First-principles data

- BiCl (P-3m1): optB86b-vdW energy of formation -0.50 eV/atom; vs lab value: BiCl (phase not stated): formation enthalpy = -31.2 kcal/mol (single crystal, 298 K)
- RbCeHgO3 (P-1): r2SCAN meta-GGA energy of formation -2.27 eV/atom
- Ti3CTe (Imma): r2SCAN+rVV10 energy of formation -0.68 eV/atom
- NiFeHfO5 (P21/c): r2SCAN+U energy of formation -2.25 eV/atom
- Fe3(OH)9·H2O (R3): r2SCAN+U+rVV10 energy of formation -1.23 eV/atom
- Sc2Co3Ru (R-3m): r2SCAN meta-GGA energy of formation -0.32 eV/atom
- HfCuAg2 (P4mm): r2SCAN meta-GGA energy of formation -0.05 eV/atom
- HfAgSn2 (C2): r2SCAN meta-GGA energy of formation -0.16 eV/atom
- CeFeInCl6 (P42nm): r2SCAN+U energy of formation -1.73 eV/atom
- Ta3N2 (P321): r2SCAN meta-GGA energy of formation -1.10 eV/atom
- Ti3Nb2Sb (P-3m1): r2SCAN meta-GGA energy of formation -0.10 eV/atom
- K3CrH7 (Fmm2): r2SCAN meta-GGA energy of formation -0.24 eV/atom
- Ni2TaSi (P63mc): r2SCAN meta-GGA energy of formation -0.55 eV/atom
- CaNdNi6 (R3m): r2SCAN meta-GGA energy of formation -0.19 eV/atom
- SrCuZnF7 (Pnma): r2SCAN meta-GGA energy of formation -2.72 eV/atom
- Ru3B4 (Immm): r2SCAN meta-GGA energy of formation -0.11 eV/atom
- YTa3N6 (P21/c): r2SCAN meta-GGA energy of formation -1.43 eV/atom
- Ca2MgI6 (P-31m): r2SCAN meta-GGA energy of formation -1.58 eV/atom
- Sr2PdO3 (Immm): r2SCAN+rVV10 energy of formation -2.34 eV/atom
- Cs8CrO5(N3)3F (P1): r2SCAN+rVV10 energy of formation -1.15 eV/atom
- α-MnO2: r2SCAN meta-GGA energy of formation -1.99 eV/atom; vs lab value: MnO2 (TiO2 type): formation enthalpy = -520 kJ/mol
- MgPdV2O6 (C2/m): r2SCAN+U energy of formation -2.24 eV/atom
- GaTi3O6 (C2/m): r2SCAN+U energy of formation -2.94 eV/atom
- V3Sb4 (C2/m): r2SCAN+rVV10 energy of formation -0.18 eV/atom
- LiLa4MoRe2O12 (P-1): HSE06 hybrid DFT energy of formation -2.63 eV/atom
- TaGaC (P4/nmm): r2SCAN meta-GGA energy of formation -0.42 eV/atom
- Co5Ir2Ga (Amm2): r2SCAN meta-GGA energy of formation -0.04 eV/atom
- LaCuO3 (R-3c): HSE06 hybrid DFT energy of formation -2.00 eV/atom
- Cu2HgSn2O4 (Pm): r2SCAN+rVV10 energy of formation -1.24 eV/atom
- Cu4GeO4 (C2/m): r2SCAN meta-GGA energy of formation -0.91 eV/atom
- GdCu3O3 (Im-3): r2SCAN meta-GGA energy of formation -1.59 eV/atom
- TiFeAl (I4mm): r2SCAN meta-GGA energy of formation -0.28 eV/atom